{"compound": "gallium mononitride", "space_group": "No. 136", "method": "GFN1-xTB (tight binding)", "energy relative to the wurtzite structure [meV/atom]": 45.70}
{"compound": "aluminium nitride", "space_group": "No. 225", "method": "HSE12", "remark": "doubtful: it includes the strain energy of another functional's geometry", "energy relative to the wurtzite structure [meV/atom]": 145.6}